## Mn2S2TeSe [P2/m], 2 + 2 superlattice
rev-vdW-DF2 results
magnetization M: 0.89 μB per atom